First-principles data

Q: What does r²SCAN give for LiGaO2 (space group #33)?
A: The electronic dielectric constant used for the polaron calculation is 3.11 and the zero-frequency permittivity ε(0) used in polaron modelling is 6.6.